amorphous H₁₂Si₁₀₈ (a-Si:H, 10 at.% H), reaction Si-Si + H2 → Si-H + H-Si of one molecule with one Si-Si bond, at one 2.33 Å bond picked as typical, with the attacked Si bonded to 4 Si, and the leaving Si to 4 Si at angles of 89°, 111° and 134° to the bond, in the product; r²SCAN+rVV10 (remark: a learned potential made the glass); Si(attacked)–Si(leaving) distance: 2.95 Å; Si···H separation of the attacked centre and the guest molecule's attacking atom: 1.51 Å; r(attacking H···transferred H): 2.10 Å; distance between the leaving-group silicon and the transferring hydrogen: 1.50 Å